With r2SCAN+rVV10, we obtain for the band of the O-H stretch of hydrogen-bonded OH bonded to Si (the higher in wavenumber of 2 such; one mode per cell) at the reacting site before the step O-H* + O-SiH3* → (O)2SiH2* + H2 (earlier: SiH3(NiPr2) binds at O-H and loses NiPr2 as HNiPr2) on a-SiO2 with 4.1 surface OH sites per nm² (1.5 nm² cell) (remark: such values missed their lab check in r2SCAN+rVV10; one small patch, and a learned potential made the glass; rough for a hydrogen-bonded group) a ν_anh (Morse estimate) of 3479 1/cm. With PBEsol on r2SCAN geometries, we obtain for copper substituting for silicon in MoSi2 (#139) (remark: not checked against measurements; may not be converged with the cell's size) a dissolution energy of Cu with elemental bulk Cu and Si as reference states of 1.52 eV.